Simulation summary

[DFT (LDA)] WNbO4 (space group I41md): DOS near EF (about ±0.4 eV) = 0.334 states/eV per atom
[DFT (PBEsol)] tetragonal K₂UO₄ (space group I4/mmm, #139), +3% biaxial (100) strain at constant perpendicular cell length: strain energy Es = 13.78 meV/atom, average in-plane normal stress (+ tensile, − compressive) = 3.757 GPa
[GFN1-xTB (tight binding)] orthorhombic ordered Sn₀.₁Ge₀.₁Si₀.₈ (space group Imm2, #44): calculated minimum direct energy gap = 0.209 eV
[DFT (LDA)] tetragonal TaNTe (space group P4/nmm, #129): volume = 17.8 Å³/atom
[DFT (PBEsol)] tetragonal TiSeS (space group P4̄m2, #115): volume = 19.8 Å³/atom
[DFT (r2SCAN)] monoclinic Sn₂As₃O₁₀ (space group Cm, #8): As-site bond length averaged over the 4 nearest neighbours = 1.713 angstrom
[BEEF-vdW] rhombohedral Pb₂Zn₃Te₅ (space group R3m, #160), at p = 3 GPa: electron effective mass m* = 0.61 m_0
[TM] hexagonal MgZrTe₂ (space group P6₃/mmc, #194), at p = 0.5 GPa (remark: doubtful: the gap is so narrow that the bands may be inverted): hole effective mass (harmonic mean over directions) = 0.669 m_0
[BLYP] monoclinic W₂Pt₂AlCu (space group P2₁/m, #11), -3% biaxial (001) strain at constant perpendicular cell length: DOS near EF (about ±0.4 eV) = 0.484 states/eV per atom
[DFT (PBEsol)] PuBr₃, 2D form: maximum local spin moment = 4.769 μB
[DFT (PBEsol)] rhombohedral Pd₈Ga₆SnGe (space group R3, #146): calculated bandgap = 0.00 eV
[DFT (PBEsol)] monoclinic In₂GaAs₃ (space group C2/m, #12), (001) in-plane biaxial strain of +1%: distance from gallium to the furthest atom in its first coordination sphere = 3.269 angstrom, (001) out-of-plane strain = -0.571 %
[DFT (r2SCAN)] AuIn3P2Te2 (space group P-4m2): volume = 29.4 Å³/atom
[DFT (LDA)] K2PdO2 (space group Cmc21) (remark: doubtful: it includes the strain energy of another functional's geometry): enthalpy of formation = -1.27 eV atom⁻¹
[hybrid DFT (HSE06)] RbNiO6I (space group P312): calculated bandgap = 3.23 eV
[DFT (PBEsol)] tetragonal Ti₂ZnGa (space group P4/mmm, #123), (001) in-plane biaxial strain of +3.6%: DOS near EF (about ±0.2 eV) = 0.863 states/eV per atom, average electron speed at the Fermi level = 2.451 10⁵ m/s, strain energy Es = 11.46 meV/atom, average in-plane normal stress (+ tensile, − compressive) = 3.579 GPa
[vdW-DF2] cubic ZrRuCoAl (space group F4̄3m, #216) (remark: doubtful: it includes the strain energy of another functional's geometry): enthalpy of formation = -0.56 eV atom⁻¹
[r2SCAN+D3(BJ)] triclinic C₁₁H₂₀N₂O₃ (space group P1, #1): distance from hydrogen to the furthest atom in its first coordination sphere = 1.095 angstrom
[LDA (VWN)] tetragonal EuRuAs (space group P4/nmm, #129): magnetization M = 2.38 μB/atom
[DFT (PBEsol)] MnCo3Ga2 (space group P-3m1) (remark: doubtful): spin polarization near EF = 39.98 %
[DFT (r2SCAN)] trigonal LaLuO₃ (space group P3m1, #156), (112̄0) in-plane biaxial strain of -1.6%: volume = 14.4 Å³/atom
[DFT (r2SCAN)] tetragonal LaAu₆Si₂ (space group P4/mmm, #123), (001) in-plane biaxial strain of +0.8%: calculated bandgap = 0.00 eV
[vdW-DF-cx] USbAsO₆, 2D form (remark: doubtful): EA = 4.24 eV
[SevenNet-l3i5 (machine-learned potential)] Pb4CGe3 (space group P3m1) (remark: doubtful: it relaxed to a cell whose proportions differ from the given one's by over 8%): volume = 28.7 Å³/atom